Calculated properties

With HSE06, we obtain for a neutral ruthenium vacancy (VRu) (site 1 of 3) in TiRu<sub>5</sub>Al<sub>4</sub> (space group P4/mmm) (40-atom supercell, elemental reference states) (remark: doubtful: it includes the strain energy of another functional's geometry) an E<sub>form</sub> of 1.35 eV.

With HISS, we obtain for Ba<sub>2</sub>OHI (space group C2/m) a CBM effective mass of 1.20 mₑ.

Calculations on Hf4InGa (space group P4/mcc) with HISS yield a near-Fermi-level density of states (DOS, window half-width ≈ 0.4 eV) of 0.688 states/eV per atom.

With vdW-DF3-opt1, we obtain for a film, in (100) orientation, of Co<sub>2</sub>N (thickness ≈ 8 Å, Ir substituted for the outermost Co) a computed bandgap energy of 0.00 eV.

With HSE06, we obtain for Pb<sub>3</sub>SnSe<sub>4</sub>(100) surface (space group I4/mmm) (9.1 Å thick film) a computed E<sub>g</sub> (direct) of 0.858 eV.

With HSE06, we obtain for the neutral phosphorus self-interstitial (P<sub>i</sub>) in ordered In<sub>0.5</sub>Ga<sub>0.25</sub>Al<sub>0.25</sub>P (space group Pm) (32-site supercell) a computed largest energy gap near the Fermi level of 1.325 eV and a computed energy gap between occupied and unoccupied states of 0.000 eV. In the lab, undoped In0.5Ga0.25Al0.25P (alloy, F-43m) shows a band gap of 2.25 eV (disordered alloy, at direct-indirect crossover composition).

Calculations on Al4Zr2TiO12 (space group R-3) with SevenNet-l3i5 (machine-learned potential) yield a Hill shear modulus of 104.7 GPa, an aggregate Young's modulus Y (VRH) of 269.2 GPa, a second-order elastic constant C<sub>11</sub> of 364.8 GPa, a second-order elastic constant C<sub>12</sub> of 161.7 GPa, a second-order elastic constant C<sub>13</sub> of 130.5 GPa and a second-order elastic constant C<sub>33</sub> of 313.4 GPa.

Calculations on a cadmium-on-germanium substitution (CdGe) in pyrite-type GeN<sub>2</sub> (substituted fraction x = 1/8) with r2SCAN yield a lattice constant a of 4.761 Å, an average distance from the impurity site to the 6 nearest atoms of 2.200 Å and a volume change per atom of 5.098 %.

With rev-vdW-DF2, we obtain for N substituting for C (site 2 of 4) in Nb2W5C7 (space group P-6m2) (14.3% N) a near-Fermi-level density of states (DOS, window half-width ≈ 0.4 eV) of 0.273 states/eV per atom.

With r2SCAN+SOC, we obtain for a zirconium-on-yttrium substitution (ZrY) (8-fold site) in Y<sub>5</sub>Si<sub>3</sub> (space group P6<sub>3</sub>/mcm) (substituted fraction x = 1/20) a near-Fermi-level density of states (DOS, window half-width ≈ 0.4 eV) of 0.603 states/eV per atom.

With r2SCAN, we obtain for a neutral gallium vacancy (VGa) (site 1 of 2) in Ga<sub>2</sub>AlN<sub>3</sub> (space group Cc) (36-site supercell) a cell spin magnetic moment of 3 Bohr magnetons and a largest local spin magnetic moment μ<sub>spin</sub> of 0.572 Bohr magnetons.

With HSE06, we obtain for a neutral aluminum-on-hafnium antisite defect (AlHf) in HfAuAl (space group P31m) (27-atom supercell, elemental reference states) (remark: doubtful: it includes the strain energy of another functional's geometry) an E<sub>form</sub> of 0.98 eV.

With PET-OMat-S (machine-learned potential), we obtain for CaCo<sub>2</sub>Si<sub>2</sub>N (space group I4/mmm) a formation enthalpy of -0.77 eV per atom.

Calculations on a neutral Se vacancy (3-fold site) in Ti4MnSe8 (space group I-4m2) (26-atom cell, from the pure elements) with MACE-MPA-0 (machine-learned potential) yield an E<sub>form</sub> of 1.95 eV.

With r2SCAN, we obtain for Al substituting for Ge in Cu2GeSe3 (space group P31m) (1 in 6) a substitution energy E<sub>sub</sub> of -2.31 eV.

With rVV10, we obtain for VSn2S2Se4 (space group Cm) a lattice constant a of 19.99 Å, a unit-cell parameter b of 3.720 Å, a c lattice constant of 5.873 Å, a ρ<sub>calc</sub> of 5.083 g/cm³, a nearest-neighbor distance averaged over all atoms of 2.577 Å and a ∠(a, c) of the conventional cell of 90.78 degrees.

Calculations on a chlorine-on-tellurium substitution (ClTe) (3-fold site) in Rh<sub>5</sub>Te<sub>8</sub> (space group P-3m1) (substituted fraction x = 1/16) with PBEsol yield a near-Fermi-level density of states (DOS, window half-width ≈ 0.4 eV) of 0.513 states/eV per atom.

With WC, we obtain for a film, in (0001) orientation, of CoCu<sub>4</sub> (roughly 10 Å in thickness, corresponding to a {111} face of the cubic parent) an E<sub>vac</sub> − E<sub>F</sub> of 4.97 eV.

With AM05, we obtain for RuCo<sub>2</sub>Ni<sub>3</sub>Al<sub>6</sub> (space group P2/m) (remark: doubtful: it includes the strain energy of another functional's geometry) a formation enthalpy of -0.66 eV per atom.

With BEEF-vdW, we obtain for Nb<sub>2</sub>WMo<sub>6</sub>(110) surface (space group C2/m) (8.4 Å thick film) (remark: doubtful: it includes the strain energy of another functional's geometry) an E<sub>surf</sub> of 3.20 J/m².

With MEAM (force field), we obtain for FeCo<sub>3</sub>Ni<sub>8</sub>(10-10) surface (space group P-31m) (7.4 Å thick film) an E<sub>surf</sub> of 2.00 J/m².

Calculations on Y<sub>2</sub>AlIr<sub>3</sub> (space group R-3m) with revTPSS yield a near-Fermi-level density of states (DOS, window half-width ≈ 0.4 eV) of 0.578 states/eV per atom.

Calculations on Ti<sub>2</sub>V<sub>2</sub>GaS<sub>8</sub>(110) surface (space group Imm2) (9.7 Å thick film) with HISS (remark: doubtful) yield a computed bandgap energy of 1.27 eV.

Calculations on a zirconium-on-yttrium substitution (ZrY) (10-fold site) in Y<sub>3</sub>Pd<sub>2</sub> (space group R-3) (substituted fraction x = 1/18) with r2SCAN+SOC yield a near-Fermi-level density of states (DOS, window half-width ≈ 0.4 eV) of 0.959 states/eV per atom.

Calculations on a neutral potassium vacancy (VK) (18-fold site) in K<sub>3</sub>Au<sub>3</sub>As<sub>2</sub> (space group R-3m) (32-atom supercell, elemental reference states) with MS0 (remark: doubtful: it includes the strain energy of another functional's geometry) yield an E<sub>form</sub> of 1.83 eV.

With PBEsol, we obtain for Cu<sub>2</sub>GeS<sub>2</sub>Se(010) surface (space group Imm2) (22.4 Å thick film) a near-Fermi-level density of states (DOS, window half-width ≈ 0.2 eV) of 0.052 states/eV per atom.

With LDA, we obtain for ordered Hf<sub>0.5</sub>Ti<sub>0.5</sub>Ni<sub>4</sub> (space group P4/m) a V/N of 11.2 A^3/atom.

With HSEsol, we obtain for RbMoBr6 (space group R-3m) a net magnetization of 0.12 μB/atom.

With PBEsol, we obtain for a lead-on-tin substitution (PbSn) in SnZnCrSe<sub>4</sub> (space group Imma) (substituted fraction x = 1/4) a near-Fermi-level density of states (DOS, window half-width ≈ 0.4 eV) of 0.303 states/eV per atom, a DOS spin polarization near E<sub>F</sub> of 19.37 %, a cell spin magnetic moment of 10.81 Bohr magnetons and a largest local spin magnetic moment μ<sub>spin</sub> of 2.757 Bohr magnetons.

With PBEsol, we obtain for Nb2Ti3C5 (space group C2/m) a minimum optical phonon frequency ω<sub>min</sub> at the Γ point (imaginary modes negative) of 197.3 cm^-1.

Calculations on an isolated sheet of Na<sub>2</sub>HfI<sub>6</sub> (space group R-3) (2L) with HSE06+D3 yield a conduction band minimum below the vacuum level of 3.78 eV.

With PBEsol, we obtain for RuIr<sub>3</sub>S<sub>8</sub> (space group R-3) a polycrystalline longitudinal elastic wave velocity v<sub>l</sub> of 6.214 km/s, a transverse wave speed c<sub>T</sub> in a polycrystalline solid of 3.542 km/s and a Debye temperature (elastic) of 475.3 K.